Calculated properties

Compound & Case & Method & Result \\
\hline
second reaction intermediate (IM2) in the aqueous-phase Sc–O scission of the Sc$_2$O$_3$ model cluster Sc(OH)F(H$_2$O)-OSc(OH)$_2$(H$_2$O) by H$_3$PO$_4$ & 3 further explicit waters, etchant at 1 mol/L, a path on which the metal first binds the new group; at this point: with the bond whole and a new group other than water on the metal & ωB97M-V/SMD//B3LYP-D4 & WBI of the Sc–O bond to the leaving group 0.15; intrinsic atomic orbital partial charge on the central scandium atom 1.40 e; IAO partial charge of the leaving oxygen atom -0.70 e \\
intermediate for Sc-O bond breaking in aqueous HF etching of Sc$_2$O$_3$ (cluster model Sc(OH)F(H$_2$O)-OSc(OH)$_2$(H$_2$O)) & 3 further explicit waters, etchant at 1 mol/L, a path on which the metal first binds the new group; at this point: with the bond whole and a new group other than water on the metal & ωB97M-V/SMD//B3LYP-D4 & WBI of the Sc–O bond to the leaving group 0.39; intrinsic atomic orbital partial charge on the central scandium atom 1.44 e; IAO partial charge of the leaving oxygen atom -0.85 e \\
transition state in the aqueous cleavage of the Sc-O bond of Sc(OH)F(H2O)-OSc(OH)2(H2O) (a cluster model of Sc2O3) by OH⁻ & 3 further explicit waters, etchant at 1 mol/L, hydrolysis; at this point: Sc-O breaks & ωB97M-V/SMD//B3LYP-D4 & WBI of the Sc–O bond to the leaving group 0.06; intrinsic atomic orbital partial charge on the central scandium atom 1.41 e; IAO partial charge of the leaving oxygen atom -0.89 e \\
the first transition state in the aqueous cleavage of the Sc-O bond of Sc(OH)F(H2O)-OSc(OH)2(H2O) (a cluster model of Sc2O3) by F⁻ & 3 further explicit waters, etchant at 1 mol/L, a path on which the metal first binds the new group; at this point: Sc-F forms & ωB97M-V/SMD//B3LYP-D4 & WBI of the Sc–O bond to the leaving group 0.40; intrinsic atomic orbital partial charge on the central scandium atom 1.38 e; IAO partial charge of the leaving oxygen atom -0.87 e; Wiberg index for the partially formed Sc-F bond 0.15 \\
intermediate for Sc-O bond breaking in aqueous H$_3$PO$_4$ etching of Sc$_2$O$_3$ (cluster model Sc(OH)$_2$(H$_2$O)-OSc(OH)$_2$(H$_2$O)) & 3 further explicit waters, etchant at 1 mol/L, a path on which the metal first binds the new group; at this point: with the bond whole and a new group other than water on the metal & ωB97M-V/SMD//B3LYP-D4 & WBI of the Sc–O bond to the leaving group 0.42; intrinsic atomic orbital partial charge on the central scandium atom 1.36 e; IAO partial charge of the leaving oxygen atom -0.84 e \\
the second transition state in the aqueous cleavage of the Sc-O bond of Sc(OH)F(H2O)-OSc(OH)2(H2O) (a cluster model of Sc2O3) by HCl & 3 further explicit waters, etchant at 1 mol/L, its parts already together, a path on which the metal first binds the new group; at this point: 2 H transfers & ωB97M-V/SMD//B3LYP-D4 & WBI of the Sc–O bond to the leaving group 0.20; intrinsic atomic orbital partial charge on the central scandium atom 1.33 e; IAO partial charge of the leaving oxygen atom -0.72 e \\
first transition state in the aqueous cleavage of the Sc-O bond of Sc(OH)2(H2O)-OSc(OH)2(H2O) (a cluster model of Sc2O3) by H2O2 (keeping its O-O bond) & 3 further explicit waters, etchant at 1 mol/L, a path on which the metal first binds the new group; at this point: Sc-O forms & ωB97M-V/SMD//B3LYP-D4 & WBI of the Sc–O bond to the leaving group 0.46; intrinsic atomic orbital partial charge on the central scandium atom 1.40 e; IAO partial charge of the leaving oxygen atom -0.85 e; Wiberg index for the partially formed Sc-O bond 0.05 \\